Calculated properties

## LiBi in R3̄m
r²SCAN results
remark: doubtful
relative energy E_rel (reference: P4/mmm structure): 36.76 meV/atom